Computed values

Task: estimate the r2SCAN result for alpha-GeTe (R3m) (+1% biaxial strain in the (0001) plane) (remark: doubtful: two programs disagree under PBEsol).
Answer: average lattice thermal conductivity at 300 K 2.943 W/(m·K), basal-plane (⊥ c) lattice thermal conductivity at T = 300 K 3.607 W/(m·K) and average κ_L at 300 K (isotopically pure) 3.018 W/(m·K)
As measured, unstrained GeTe (R3m) has a thermal conductivity of 2.04 W/(m K) (lattice part) and a thermal conductivity of 3 W/(m K) (300 K, lattice part).

Task: estimate the PET-OMat-S (machine-learned potential) result for In3AsSb2 (P63mc) (remark: metallic, and in good metals electrons carry most of the heat; the lattice part leaves out scattering by electrons, so may be too high).
Answer: average lattice thermal conductivity at 300 K 7.042 W/(m·K), basal-plane (⊥ c) lattice thermal conductivity at T = 300 K 7.359 W/(m·K), phonon thermal conductivity along the c-axis at 300 K 6.408 W/(m·K) and average κ_L at 300 K (isotopically pure) 7.062 W/(m·K)

Task: estimate the PET-OMAD-S+D3(BJ) (machine-learned potential) result for the beryllium zinc telluride BeZn3Te4 (P-43m).
Answer: average lattice thermal conductivity at 300 K 17.30 W/(m·K) and average κ_L at 300 K (isotopically pure) 18.13 W/(m·K)

Q: What does PET-OMAD-S (machine-learned potential) give for the aluminum phosphide AlP (P42/mnm) ([001] axis strained uniaxially by -3%)?
A: The average lattice thermal conductivity at 300 K is 32.41 W/(m·K), the basal-plane (⊥ c) lattice thermal conductivity at T = 300 K is 29.20 W/(m·K), the phonon thermal conductivity along the c-axis at 300 K is 38.84 W/(m·K) and the average κ_L at 300 K (isotopically pure) is 32.41 W/(m·K).
As measured, unstrained AlP (F-43m) has a thermal conductivity of 0.9 W/(cm K) (300 K). As measured, unstrained AlP (zincblende, F-43m) has a thermal conductivity of 0.9 W/(cm K), or 90 W/(m K).

Q: What does PET-OMAD-S (machine-learned potential) give for GaAl2BN4 (I-42m) (-2% biaxial strain in the (001) plane)?
A: The average lattice thermal conductivity at 300 K is 80.80 W/(m·K), the basal-plane (⊥ c) lattice thermal conductivity at T = 300 K is 86.31 W/(m·K), the phonon thermal conductivity along the c-axis at 300 K is 69.80 W/(m·K) and the average κ_L at 300 K (isotopically pure) is 84.94 W/(m·K).

Task: estimate the PBEsol result for HfSnO4 (Cmmm) (1 + 1 superlattice).
Answer: average lattice thermal conductivity at 300 K 30.30 W/(m·K) and average κ_L at 300 K (isotopically pure) 30.85 W/(m·K)

Q: What does PET-MAD-S 1.6 (machine-learned potential) give for the barium magnesium phosphide BaMg2P2 (I4/mmm)?
A: The average lattice thermal conductivity at 300 K is 3.857 W/(m·K), the basal-plane (⊥ c) lattice thermal conductivity at T = 300 K is 5.009 W/(m·K), the phonon thermal conductivity along the c-axis at 300 K is 1.551 W/(m·K) and the average κ_L at 300 K (isotopically pure) is 3.979 W/(m·K).

Task: estimate the PET-OMAD-S (machine-learned potential) result for TiSiC2 (P3m1) (at p = 12 GPa).
Answer: average lattice thermal conductivity at 300 K 40.74 W/(m·K), basal-plane (⊥ c) lattice thermal conductivity at T = 300 K 51.40 W/(m·K), phonon thermal conductivity along the c-axis at 300 K 19.43 W/(m·K) and average κ_L at 300 K (isotopically pure) 42.27 W/(m·K)

Task: estimate the PET-OMat-S (machine-learned potential) result for Al3PSb2 (Pmm2).
Answer: average lattice thermal conductivity at 300 K 17.01 W/(m·K) and average κ_L at 300 K (isotopically pure) 17.26 W/(m·K)

Task: estimate the PET-MAD-S 1.6 (machine-learned potential) result for RbNaS (P4/nmm) (+0.5% uniaxial strain along [001]).
Answer: average lattice thermal conductivity at 300 K 1.869 W/(m·K), basal-plane (⊥ c) lattice thermal conductivity at T = 300 K 2.105 W/(m·K), phonon thermal conductivity along the c-axis at 300 K 1.396 W/(m·K) and average κ_L at 300 K (isotopically pure) 1.874 W/(m·K)

Q: What does r2SCAN give for KNa2AsO4 (I-42m)?
A: The average lattice thermal conductivity at 300 K is 2.418 W/(m·K), the basal-plane (⊥ c) lattice thermal conductivity at T = 300 K is 2.820 W/(m·K), the phonon thermal conductivity along the c-axis at 300 K is 1.615 W/(m·K) and the average κ_L at 300 K (isotopically pure) is 2.420 W/(m·K).

Q: What does PET-MAD-S 1.6 (machine-learned potential) give for Al2PAs (P3m1)?
A: The average lattice thermal conductivity at 300 K is 64.01 W/(m·K), the basal-plane (⊥ c) lattice thermal conductivity at T = 300 K is 70.84 W/(m·K), the phonon thermal conductivity along the c-axis at 300 K is 50.36 W/(m·K) and the average κ_L at 300 K (isotopically pure) is 64.01 W/(m·K).